DFT results

A surface W atom (bonded to 2 O and 10 W, and to N of the adsorbate; 1.0 Å below the adsorbate-free surface's top heavy atom) beside the adsorbed product of the step Ti(NMe2)4 → Ti(NMe2)3* + NMe2* on W(110) with one threefold-site O atom per two top-layer W atoms (2×1 periodicity) (adsorption density 0.88 nm⁻²) was studied in RPBE ΔSCF on r2SCAN+rVV10 geometries (remark: its lab check passed, but had no case like this; the product may have lower forms), where its BE(W 4f7/2) relative to the Fermi edge with single-line experimental calibration equals 31.88 eV and its W 4f7/2 chemical shift referenced to the substrate's own W 4f7/2 line equals 0.49 eV.

A W atom (in Cl5W; bonded to 5 Cl, and to O of the surface) of reacted WCl6 (split into Cl5W (on O and Zr) and Cl (on Zr)) on bare monoclinic ZrO2(-111) (coverage 0.75 per nm²) was studied in r2SCAN ΔSCF on r2SCAN+rVV10 geometries (remark: its lab check passed, but had no case like this; its calibration, in a metal, may not carry over; other products may be lower; less sure, as electrons probably drifted into a level that the hole pulls down; functionals disagree widely; less sure for a transition metal in a compound), where its EB(W 4f7/2) (adsorbate-free surface E_vac = 0, calibrated to one experimental line) equals 41.23 eV.

A W atom (bonded to 1 N at 2.08 Å, 1 O at 2.37 Å and 6 W at 2.65 to 3.23 Å; bonded to the added N; in the electrode's outer plane) at N on O's site (1.3 Å outside the electrode's outer plane) in a stack of W(110)/a-HfO2/W(110) (+6.2 O/nm²) was studied in PBEsol ΔSCF on r2SCAN geometries (remark: atoms' shifts narrowly missed their lab check; one small model of the interface; the stack has a lower, rebuilt form), where its W 4f7/2 XPS peak position in binding energy (EF = 0, calibrated to one measured peak) equals 31.36 eV, its shift in the tungsten 4f binding energy from its average in the interior of the electrode in the structure without the defect equals 0.24 eV, its initial-state part of ΔEB(W 4f) w.r.t. the mean EB of interior electrode sites with the defect absent equals 0.36 eV and its W 4f BE shift due to core-hole screening, relative to the mean line inside the electrode with the defect absent equals -0.12 eV.